Simulation summary

## NbTaSe [P4mm, #99], P4mm ordering, 27% unlike pairs
PET-MAD-S 1.6 (machine-learned potential) results
remark: doubtful: it includes the strain energy of another functional's geometry
energy relative to the P4mm order with 54% unlike pairs: 4.670 meV/atom